{"compound": "LaNi2Zn3", "space_group": "Amm2", "method": "r2SCAN", "density [g/cm3]": 7.74, "energy relative to competing phases [meV atom⁻¹]": 54, "cohesion energy [eV atom⁻¹]": 3.26, "density of states at the Fermi energy [per eV per atom]": 0.89}